Simulation summary

When Mg23 Mo8 O48 Os1 (space group R3) is calculated with hybrid DFT (HSE06), the calculated band-gap energy (incl. SOC) is 2.26 eV, the calculated density is 4.56 g/cc and the energy above the convex hull of competing phases is 81 meV per atom.
When Na1 Se6 Zr3 (space group P-31m) is calculated with DFT (r2SCAN), the bulk modulus B is 27 GPa.